DFT results

crystal	case	functional	remark	transition level above valence band of In0.5Ga0.5As (+1/0) [eV]
an O vacancy near the interface of Al2O3 on As-terminated In0.5Ga0.5As(001)	5.2 Å into the amorphous Al2O3 from interface 1, the upper As-terminated (001) face of In0.5Ga0.5As against Al2O3, at a site bonded to 3 Al	HISS	one site in one model; the glass itself may hold the carrier; the same calculation in HSE06 missed its lab check	0.64